Simulation summary

With r²SCAN, we obtain for intermetallic Ca3Pt4Ga7 (C2/m) a 400–700 nm absorption cross section per volume of a sphere in water in the small-particle limit of 20 μm²/μm³ and a 700–1350 nm absorption cross section per volume of a sphere in water in the small-particle limit of 4.0 μm²/μm³.